Computed values

According to HLE16, the (001) surface of LuPO4 (space group I41/a) (11.0 Å film) has an ionization potential of 9.02 eV.